Computed values

formula	space group	system	functional	density of states within about 0.4 eV of the Fermi level [states/eV per atom]
In$_{3}$RhMg$_{2}$	Pmma, #51	neutral interstitial Mg ($\mathrm{Mg_{i}}$), 24 atoms per supercell	r2SCAN+D3(BJ)-ATM	0.262